Calculated properties

Task: estimate the DFT-PBEsol result for Ba2GeSe4 in Ama2 (-0.8% biaxial strain in the (001) plane) (remark: without LO-TO splitting).
Answer: highest Γ-point phonon frequency 272 cm-1